DFT results

monoclinic HfO2(-111) hydroxylated to 2.3 bridged and 2.3 terminal OH groups/nm², N atom (in C9H23HfN3; bonded to 2 C and Hf, and to Hf of the surface; one of 2 alike) of the adsorbed product of the step O-Hf(NEtMe)3* + O → O-Hf(NEtMe)2(NMeCHMe)* + OH (earlier: Hf(NEtMe)4 binds at O-H and loses NEtMe as HNEtMe), coverage = 0.76/nm2 by r2SCAN ΔSCF on r2SCAN+rVV10 geometries (remark: not checked against measurements; the product may have lower forms) -> nitrogen 1s core-level shift (CLS) from the N site with 2 C and one Hf as nearest neighbours in an isolated Hf(NEtMe)4 molecule 0.19 eV, nitrogen 1s chemical shift (initial-state part only) vs. N bonded to 2 C and Hf in gas-phase tetrakis(ethylmethylamino)hafnium 1.22 eV, relaxation contribution to the N 1s chemical shift, referenced to N bonded to 2 C and one Hf in the free Hf(NEtMe)4 molecule -1.03 eV